Simulation summary

compound  symmetry  theory  cell volume per atom [Å3/atom]
Zn3Pb  Pm-3m  MACE-MPA-0 (machine-learned potential)  20.3